Simulation summary

At the r2SCAN+U level, monoclinic Fe5Si3O12 (space group No. 9) shows a mean Bader basin volume (Fe) of 8.8 Å³, a mean Bader basin volume (Si) of 2.8 Å³ and a mean Bader basin volume (O) of 12.5 Å³.